DFT results

formula	system	functional	remark	shortest O–Hf bond length [Å]	maximum bond distance r<sub>max</sub>(O–Hf) [Å]	O–Hf bond length to the adsorbate [Å]
OH-terminated m-HfO<sub>2</sub>(-111) (terminal OH: 2.3 nm⁻², bridging OH: 2.3 nm⁻²)	surface O atom (bonded to 2 Hf, and to Hf of the adsorbate; 0.6 Å below the adsorbate-free surface's top heavy atom) beside the adsorbed product of the step O-H* + HfBr4 → O-HfBr3* + HBr, surface concentration Γ = 0.76 nm⁻²	r2SCAN+rVV10	the product may have lower forms	2.11	2.26	1.99